First-principles data

A Zn atom (bonded to 4 O at 1.89 to 2.07 Å) in In-Ga-Zn oxide (amorphous, 1:3:2 metal atomic ratio) (defect-free, quenched sample 1) was studied in LAK on r2SCAN geometries (remark: such values missed their lab check; a learned potential made the glass), where its C_Q(⁶⁷Zn) equals 22.3 MHz.
gaseous SnBr (name: tin monobromide) was studied in ωB97X-D3(BJ), where its Sn–Br distance equals 2.493 Å.
the Cu–I pair (neutral atoms, isolated) (lowest electronic state found) was studied in scalar-relativistic r2SCAN, where its HOMO level at 0.7 Å separation equals -1.79 eV, its HOMO level at 0.8 Å separation equals -3.61 eV, its HOMO level at 0.9 Å separation equals -5.68 eV, its HOMO level at 1 Å separation equals -5.99 eV, its HOMO level at 1.1 Å separation equals -6.38 eV and its HOMO level at 1.2 Å separation equals -6.83 eV.
Within r²SCAN, calcium-doped tetragonal Hf0.5Zr0.5O2 (space group P42/nmc) with Ca on 3.12% of its cation sites and compensating vacancies on 1.56% of its O sites (clamped to the polar phase's (111) plane at +1% biaxial strain, in its own lowest orientation, one quasi-random Zr16Hf15CaO63 cell) (remark: not checked against measurements) is found to have a pseudocubic lattice parameter, shortest axis of 5.095 Å, an intermediate axis length of the pseudocubic unit cell of 5.098 Å and a length of the longest pseudocubic cell edge of 5.226 Å.
Within r²SCAN, an O atom (bonded to 1 In and 2 Ga at 1.87 to 2.15 Å) in InGaZnO4 with an amorphous structure (defect-free, quenched sample 1) (remark: such values missed their lab check; a learned potential made the glass) is found to have a NQCC C_Q for ¹⁷O of 5.50 MHz and a quadrupolar asymmetry parameter ηQ of 0.34.
Within RPBE ΔSCF on r2SCAN+rVV10 geometries, an N atom (in C2H6N; bonded to 2 C, and to 2 W of the surface) of the adsorbed product of the step Ti(NMe2)4 → Ti(NMe2)3* + NMe2* on bare W(110) (coverage 0.88 per nm²) (remark: not checked against measurements; the product may have lower forms) is found to have a N 1s BE shift vs. N bonded to 2 C and Ti in Ti(NMe2)4(g) (adsorbate-free surface WF added) of 0.60 eV.
the elementary step H2* → 2H* on Mo(110) with a H precoverage of 8.0 × 10¹⁴ atoms/cm² (1.12 nm² cell) was studied in rev-vdW-DF2 (remark: not checked against measurements; it may split as it lands), where its reaction energy with each species adsorbed separately equals -0.99 eV.
Within HISS, Ir on Ga's site in CuAu-I ordered InGaAs2 (P-4m2) (net spin 1 μB at charge +1 and 2 μB at charge 0) (remark: the spin is unsure; such values missed their lab check) is found to have a vertical optical emission energy, conduction band to defect, charge +1 before capture of 0.37 eV, a vertical optical ionization energy, electron to the conduction band, initial charge state 0 of 0.73 eV, a vertical emission energy for radiative hole capture at charge state 0 of 0.21 eV and a Franck-Condon photoionization energy for hole release from charge +1 of 0.57 eV.
N-doped monoclinic ZrO2 (P21/c) with N on 3.12% of anion sites and charge-compensating vacancies on 1.56% of O sites (clamped to the polar phase's (111) plane at 0% biaxial strain, in its own lowest orientation, Zr32O61N2 cell) was studied in r2SCAN+rVV10 (remark: not checked against measurements; the monoclinic phase is strongly distorted), where its mean static dielectric constant at fixed strain equals 27.2, its static permittivity normal to the film at fixed strain, with its long axis at about 55° to the film's normal, its twofold axis at about 55° to the film's normal and the normal within its acute angle equals 25.4, its mean optical dielectric constant equals 4.97, its lowest principal low-frequency permittivity at constant strain, electronic plus ionic equals 18.0, its intermediate principal static dielectric constant (strain-clamped) equals 26.3 and its largest principal static dielectric constant at fixed strain equals 37.4.
Within ωB97M-V//r2SCAN+rVV10, the reaction O-H* + MoO2(acac)2 → O-MoO2(acac)* + Hacac (MoO2(acac)2 = bis(acetylacetonato)dioxomolybdenum) on amorphous WO3 with 4.1 OH/nm² (model of the native oxide on W) (1.46 nm² cell) (remark: not checked against measurements; one patch of a glass that a learned potential made) is found to have a ΔE_rxn (separated reactants → separated products) of -0.91 eV.
The reaction Ta(NMe2)5 → C10H29N5Ta* + H* (by C-H scission; Ta(NMe2)5 = pentakis(dimethylamido)tantalum) at a full inhibitor layer of butanethiol (bound by BuSH → C4H9S* + ½ H2; 6.1 per nm²), less one molecule per cell, on clean (111) surface of copper (1.48 nm² cell, gas at 10 Pa) was studied in transition-state theory on rev-vdW-DF2//r2SCAN+rVV10 (remark: not checked against measurements; a surface atom is drawn up, over an unknown barrier; from a constrained structure, not a true saddle; the final products' energy is unknown; with estimated vibrations), where its lg(r_net / s⁻¹) per site, competing pathways excluded, T = 150 °C equals -35.5, its lg(r_net / s⁻¹) per site, competing pathways excluded, T = 250 °C equals -29.1 and its lg(r_net / s⁻¹) per site, competing pathways excluded, T = 350 °C equals -24.7.
Within r2SCAN+rVV10, one CH4 molecule in densified amorphous SiO2 (at one cell's lowest site, centred 2.84 Å from the nearest atom of the undisturbed glass, closest contact H to O 2.25 Å, at rest) (remark: the glass is a bond-switching model) is found to have a highest harmonic frequency of the guest (host atoms fixed) of 3230 cm^-1, a 2nd highest harmonic normal-mode frequency of the gas species with the glass network fixed of 3190 cm^-1, a harmonic vibrational frequency of the guest's 3rd highest mode with the glass atoms frozen of 3160 cm^-1, a 4th highest harmonic eigenfrequency of the guest with the glass immobilised of 3050 cm^-1, a 5th highest harmonic eigenfrequency of the guest with the glass immobilised of 1560 cm^-1 and a 6th highest harmonic eigenfrequency of the guest with the glass immobilised of 1550 cm^-1.